When the gas-phase complex formed between WCl$_{5}$ and Si(OH)(CH$_{3}$)(OSiH$_{3}$)$_{2}$ before they react to yield W(OSi(CH$_{3}$)(OSiH$_{3}$)$_{2}$)Cl$_{4}$ and HCl (doublet; second reactant: a molecular model of a silanol beside a methyl; surface modeled: a low-k organosilicate) is calculated with ωB97X-D3(BJ), the W-Cl distance (bond that the reaction breaks) is 2.32 Å, the W-Cl Mayer bond order (bond that the reaction breaks) is 1.04, the H-O distance (bond that the reaction breaks) is 0.97 Å, the H-O Mayer bond order (bond that the reaction breaks) is 0.88, the W-O distance (bond that the reaction forms) is 2.18 Å and the W-O Mayer bond order (bond that the reaction forms) is 0.39.

We ran ωB97X-D3(BJ) on the reactant complex of the gas-phase protolysis WOCl4 + CH3OH → WO(CH3O)Cl3 + HCl (singlet) and found that its W-Cl distance (bond that the reaction breaks) is 2.32 Å, its W-Cl Mayer bond order (bond that the reaction breaks) is 1.01, its H-O distance (bond that the reaction breaks) is 0.97 Å, its H-O Mayer bond order (bond that the reaction breaks) is 0.94, its W-O distance (bond that the reaction forms) is 2.38 Å and its W-O Mayer bond order (bond that the reaction forms) is 0.26.

We ran ωB97X-D3(BJ) on the transition state of the gas-phase reaction WCl5 + B(OH)(OSiH3)2 → W(OB(OSiH3)2)Cl4 + HCl (doublet path; second reactant: a molecular model of boron's hydroxyl; surface modeled: silica) and found that its W-Cl distance (breaking bond) is 2.60 Å, its W-Cl Mayer bond order (breaking bond) is 0.52, its H-O distance (breaking bond) is 1.33 Å, its H-O Mayer bond order (breaking bond) is 0.27, its W-O distance (forming bond) is 1.99 Å and its W-O Mayer bond order (forming bond) is 0.73.

When the saddle point for the gas-phase WCl$_{5}$ + N$_{2}$H$_{4}$ → W(NH$_{2}$NH)Cl$_{4}$ + HCl protonolysis reaction (doublet path, step 1 of 2) is calculated with ωB97X-D3(BJ), the W-Cl distance (bond that the reaction breaks) is 3.40 Å, the W-Cl Mayer bond order (bond that the reaction breaks) is 0.21, the H-N distance (bond that the reaction breaks) is 1.05 Å, the H-N Mayer bond order (bond that the reaction breaks) is 0.82, the W-N distance (bond that the reaction forms) is 2.14 Å and the W-N Mayer bond order (bond that the reaction forms) is 1.26.